DFT results

compound & symmetry & theory & cell volume per atom [Å3/atom] \\
\hline
hexagonal YCoP & P6_3/mmc & GGA-PBE & 17 \\